VGe2 (space group P6_222), (11-20) facet, slab thickness = 8.7 Å
functional: DFT (r2SCAN)
vacuum work function: 4.35 eV

Cs2AsBr5 (space group I4mm), neutral Br vacancy (site 2 of 2), 32-atom cell, from the pure elements
functional: hybrid DFT (HSE06)
remark: doubtful: it includes the strain energy of another functional's geometry
E_f: 1.52 eV

Ni2IrSc4 (space group R-3m)
functional: SevenNet-l3i5 (machine-learned potential)
lowest Γ-point phonon frequency excluding acoustic modes (imaginary reported as negative): 37.37 1/cm

Ti6Li2O13 (space group C2/m), Ti-site Ta (site 2 of 3), 1 out of 12
functional: DFT (r2SCAN)
a-axis length: 15.40 Å
lattice parameter b: 3.755 Å
c lattice constant: 9.215 Å
mean distance between the dopant and its 6 nearest neighbours: 2.004 Å
per-atom volume change ΔV/V0: 1.162 %

In2CrO6 (space group I-42m)
functional: evGW0@PBEsol
median optical excitation energy: 7.527 eV

L12 Ni3V
functional: DFT (LDA)
density of states within about 0.4 eV of the Fermi energy: 1.258 states/eV per atom
spin polarisation of the electronic states near the Fermi level: 45.55 %
maximum site-projected spin moment: 0.822 Bohr magnetons

high-pressure clinoenstatite (MgSiO3) (space group C2/c), O-site C (4-fold site), 1 out of 24
functional: r2SCAN+D3(BJ)
remark: doubtful: it includes the strain energy of another functional's geometry
substitutional energy: 9.24 eV

CoPdNi2 (space group P4/mmm), (110) surface, 9.1 Å film
functional: HSE12s
remark: doubtful: the cells may be in different spin or electronic states, so their differences needn't come from the stated change
vacuum work function: 4.29 eV

Al2Zr2Si2C5 (space group R-3m), C-site B (4-fold site), 1 out of 15
functional: MACE-MPA-0 (machine-learned potential)
substitutional energy: 1.63 eV

AlZnCuNi (space group P4mm)
functional: r2SCAN+SOC
density of states within about 0.4 eV of the Fermi energy: 0.340 states/eV per atom

PdTi6Sb (space group Pm-3)
functional: hybrid DFT (HSE06)
compression modulus: 139 GPa

stannite-type SnCoCu2S4, Cu-site Pb, 1 out of 8
functional: MACE-MPA-0 (machine-learned potential)
substitutional energy: 0.91 eV

ordered In0.2Ga0.6Al0.2P (space group Cm), (010) facet, slab thickness = 5.9 Å
functional: HSE12
calculated lowest direct band-gap energy E_dir: 1.629 eV

Cu3MoSe4 (space group P-43m), Se-site P, 1 out of 16
functional: DFT (r2SCAN)
a-axis length: 5.592 Å
mean distance between the dopant and its 4 nearest neighbours: 2.279 Å
per-atom volume change ΔV/V0: -0.736 %

ordered TiIn0.8Al0.2 (space group P4/mmm), (101) facet, slab thickness = 11.6 Å
functional: hybrid DFT (HSE06)
density of states within about 0.2 eV of the Fermi energy: 0.568 states/eV per atom

ordered PdTe1.5Se0.5 (space group P2_1), neutral Pd vacancy (next to 1 Se and 5 Te), 24-atom simulation cell
functional: r2SCAN+rVV10
average outward displacement of the defect's nearest neighbors: -0.006 Å
largest displacement magnitude among host-lattice atoms: 0.136 Å

Ni4Co3V (space group I4/mmm), (100) facet, slab thickness = 8.6 Å
functional: DFT (PBEsol)
remark: doubtful
vacuum work function: 4.81 eV

RhMnP (space group Pnma), (001) facet, slab thickness = 14.0 Å
functional: hybrid DFT (HSE06)
vacuum work function: 4.38 eV

In2MgSiO6 (space group I4/m)
functional: DFT (LDA)
ΔHf: -2.34 eV per atom

InAu14Pd (space group Amm2), neutral antisite Pd on the Au sublattice (site 3 of 7), 32-atom simulation cell
functional: hybrid DFT (HSE06)
density of states within about 0.4 eV of the Fermi energy: 0.227 states/eV per atom

Al3Co2Nb (space group P4/mmm)
functional: DFT (PBEsol)
density of states within about 0.2 eV of the Fermi energy: 0.553 states/eV per atom
polycrystalline shear modulus in the Voigt-Reuss-Hill approximation: 102.2 GPa
modulus of elasticity (Hill average): 257.2 GPa
elastic stiffness constant C11: 300.7 GPa
elastic stiffness constant C12: 111.0 GPa
elastic stiffness constant C13: 130.3 GPa

Mo2Ta6Hf (space group C2/m), (001) facet, slab thickness = 9.4 Å
functional: DFT (r2SCAN)
density of states within about 0.2 eV of the Fermi energy: 0.858 states/eV per atom

ordered Cd0.625Zn0.375S (space group P3m1), neutral Zn vacancy (site 2 of 3), supercell size: 48 atoms, reference: pure elements
functional: DFT (PBEsol)
E_f: 4.16 eV

Pb2Cd2S3Te (space group Pm), neutral Te-on-S antisite (site 2 of 3), 32-atom cell, from the pure elements
functional: PET-MAD-S 1.6 (machine-learned potential)
E_f: 0.61 eV